{"formula": "film of tin(100) on magnesium gallate (001) (spinel type)", "xc": "r²SCAN+rVV10", "equilibrium interfacial distance d0 [angstrom]": 3.25}
{"formula": "Bi(0001) on YOF(0001) (rhombohedral oxyfluoride structure)", "xc": "r²SCAN+rVV10", "equilibrium interfacial distance d0 [angstrom]": 2.95}
{"formula": "film of rhodium(111) on silica(111) (α-cristobalite structure)", "xc": "r²SCAN+rVV10", "equilibrium interfacial distance d0 [angstrom]": 2.68}
{"formula": "molybdenum trioxide/Bi2Te2Se bilayer", "xc": "r²SCAN+rVV10", "remark": "unreliable, as it has next to no gap", "interlayer distance d [angstrom]": 2.953}